Computed values

When ordered Na0.5Li0.5Se0.75S0.25 in P3m1 is calculated with PBE, the ρ is 3.072 g/cm³, the average nearest-neighbor distance is 2.635 Å, the lattice parameter a is 4.433 Å, the cell parameter along the c axis is 10.45 Å, the mean nearest-neighbour distance of S is 2.307 Å and the mean nearest-neighbour distance of Se is 2.432 Å. We ran r²SCAN on a Ga atom occupying a Si lattice site (site 3 of 6) in ordered Ge0.4Si0.6 in Cm (1/18 substitution) and found that its theoretical maximum gap around the Fermi energy is 0.671 eV and its theoretical occupied-unoccupied gap is 0.000 eV. When the (010) facet of Cu3Pt in C2/m (t_film = 8.1 Å) is calculated with LDA (remark: doubtful: it includes the strain energy of another functional's geometry), the surface energy σ is 2.18 J/m^2. When a Sb atom occupying a Sn lattice site in ordered Sn0.25Si0.75 in P3m1 (1/9 substitution) is calculated with SevenNet-l3i5 (machine-learned potential), the substitution energy is 0.13 eV. When Bi2Li9Sb in Immm is calculated with r2SCAN+D3(BJ), the V/N is 17.6 Å^3/atom. When ordered GeSe0.5Te0.5 in P21/m is calculated with r2SCAN+rVV10 (remark: doubtful: it includes the strain energy of another functional's geometry), the ΔHf is -0.09 eV per atom. When SnSi3Ge3C in Cm is calculated with r²SCAN, the ρ is 4.546 g/cm³, the average nearest-neighbor distance is 2.232 Å, the lattice parameter a is 12.70 Å, the unit-cell parameter b is 3.812 Å, the cell parameter along the c axis is 6.627 Å and the conventional-cell β is 99.69 deg. We ran HSE06@PBE on the (010) facet of SnGe2SeTe2 in Cm (t_film = 4.2 Å) and found that its theoretical lowest direct band-gap energy E_dir is 1.379 eV.